Simulation summary

MoTaSbTe3 [#31]; r2SCAN+D4; net magnetic moment 0.00 μB/atom
Mo3NbCs8O16 [#2]; r2SCAN+U; net magnetic moment 0.00 μB/atom
CoPSe [#61]; r2SCAN; net magnetic moment 0.00 μB/atom
B18C5N17 [I-4]; PBEsol; net magnetic moment 0.00 μB/atom
AlFe4Si3 [#146]; r2SCAN; net magnetic moment 0.68 μB/atom
Be7P3ON9 [#26]; r2SCAN+rVV10; net magnetic moment 0.00 μB/atom
La2Hf2O5S2 [I4/mmm]; r2SCAN; net magnetic moment 0.00 μB/atom
Cd2Rh5SiB2 [#26]; r2SCAN; net magnetic moment 0.00 μB/atom
K2CuNbOTe3 [P21/c]; r2SCAN; net magnetic moment 0.00 μB/atom
FeLiSb2O7 [#20]; r2SCAN+U; net magnetic moment 0.00 μB/atom
Sr3Lu(BO3)3 [Cmc21]; HSE06; net magnetic moment 0.00 μB/atom
GaCdSbTe [#160]; r2SCAN+rVV10; net magnetic moment 0.00 μB/atom
ordered Ba0.2Sr0.8O [#166]; r2SCAN; net magnetic moment 0.00 μB/atom
ReTa11Lu4O36 [#1]; r2SCANh (remark: the magnetic order is undecided); net magnetic moment 0.04 μB/atom
VAg2LiS4 [#82]; r2SCAN+rVV10; net magnetic moment 0.00 μB/atom
Au2CuO4 [#88]; r2SCAN+U+rVV10; net magnetic moment 0.14 μB/atom